First-principles data

We ran r2SCAN meta-GGA on NaLi2La7Fe2O16 (space group Cm) and found that its total magnetic moment per atom is 0.00 μB per atom.
When Sr3Bi5O12 (space group Ia-3d) is calculated with r2SCAN meta-GGA, the total magnetic moment per atom is 0.00 μB per atom.
We ran r2SCAN meta-GGA on YAG (Y3Al5O12) (space group Ia-3d, no. 230) and found that its total magnetic moment per atom is 0.00 μB per atom.
We ran r2SCAN meta-GGA on magnesium iridium oxide (Mg3IrO6) (space group R-3, no. 148) and found that its total magnetic moment per atom is 0.00 μB per atom.
We ran rev-vdW-DF2 on TlSrBr3 (space group Cmcm) and found that its total magnetic moment per atom is 0.00 μB per atom.
When yttrium scandium gallium oxide (Y2Sc2Ga2O) (space group I4/mmm, no. 139) is calculated with HSE06 hybrid DFT, the total magnetic moment per atom is 0.00 μB per atom.
When Nd2O2S (space group P-3m1, no. 164) is calculated with HSE06 hybrid DFT (remark: 4f moments left out), the total magnetic moment per atom is 0.00 μB per atom.
We ran r2SCAN meta-GGA on magnesium silver antimonide (Mg2Ag6Sb) (space group P4_2/mnm, no. 136) and found that its total magnetic moment per atom is 0.00 μB per atom.
We ran r2SCAN meta-GGA on Zr2AsS (space group R3m, no. 160) and found that its total magnetic moment per atom is 0.00 μB per atom.
We ran r2SCAN meta-GGA on tin tungsten oxide (Sn3WO6) (space group P1, no. 1) and found that its total magnetic moment per atom is 0.00 μB per atom.
When molybdenum boride (Mo2B3) (space group Cmcm, no. 63) is calculated with r2SCAN meta-GGA, the total magnetic moment per atom is 0.00 μB per atom.
When zinc tungsten oxide (Zn2WO4) (space group C2/c, no. 15) is calculated with r2SCAN+U, the total magnetic moment per atom is 0.00 μB per atom.
When NdZnGa3 (space group I4mm) is calculated with r2SCAN meta-GGA (remark: 4f moments left out), the total magnetic moment per atom is 0.00 μB per atom.
We ran r2SCAN meta-GGA on ScNi2In2 (space group P-3m1) and found that its total magnetic moment per atom is 0.00 μB per atom.
When Zn2SiS4 (space group I-42m, no. 121) is calculated with HSE06 hybrid DFT, the total magnetic moment per atom is 0.00 μB per atom.
When hafnium nickel phosphide (Hf2Ni3P3) (space group Pnma, no. 62) is calculated with r2SCAN meta-GGA, the total magnetic moment per atom is 0.00 μB per atom.
When Sr2Ag2NiO2Se2 (space group I4/mmm, no. 139) is calculated with r2SCAN meta-GGA, the total magnetic moment per atom is 0.00 μB per atom.
We ran HSE06 hybrid DFT on CsTlHg2Se4 (space group I222) and found that its total magnetic moment per atom is 0.00 μB per atom.
When MnCuAl2 (space group P4/mmm) is calculated with r2SCAN meta-GGA, the total magnetic moment per atom is 0.00 μB per atom.
We ran r2SCAN meta-GGA on SrNiIn4 intermetallic (space group Cmcm, no. 63) and found that its total magnetic moment per atom is 0.00 μB per atom.
We ran r2SCAN meta-GGA on magnesium nickel boride (Mg2Ni5B4) (space group C2/m, no. 12) and found that its total magnetic moment per atom is 0.00 μB per atom.
We ran r2SCAN+U on Bi17W3O33 (space group P1) (remark: the magnetic order is undecided) and found that its total magnetic moment per atom is 0.02 μB per atom.
We ran HSEsol on cesium rubidium lutetium telluride (CsRb2LuTe3) (space group C2/m, no. 12) and found that its total magnetic moment per atom is 0.00 μB per atom.
When LaIr3 intermetallic (space group R-3m, no. 166) is calculated with r2SCAN+rVV10, the total magnetic moment per atom is 0.00 μB per atom.
We ran r2SCAN meta-GGA on ordered Sr0.75Ca0.25HfO3 (space group Pm, no. 6) and found that its total magnetic moment per atom is 0.00 μB per atom.
We ran r2SCAN meta-GGA on CoZr2Se4 (space group C2/m) and found that its total magnetic moment per atom is 0.00 μB per atom.
When ordered Ba0.8Sr0.2O (space group R-3m, no. 166) is calculated with r2SCAN meta-GGA, the total magnetic moment per atom is 0.00 μB per atom.
When Li2AuSn intermetallic (space group F-43m, no. 216) is calculated with DFT (PBEsol), the total magnetic moment per atom is 0.00 μB per atom.
We ran r2SCAN meta-GGA on NiAs-type NiBi and found that its total magnetic moment per atom is 0.00 μB per atom.
We ran vdW-DF3-opt2 on La5N4Cl (space group C2/m, no. 12) and found that its total magnetic moment per atom is 0.00 μB per atom.
When O3-NaTiO2 is calculated with r2SCAN meta-GGA (remark: the magnetic order is undecided), the total magnetic moment per atom is 0.00 μB per atom.
When Bi3OSe3 (space group P6_3/m, no. 176) is calculated with r2SCAN+rVV10, the total magnetic moment per atom is 0.00 μB per atom.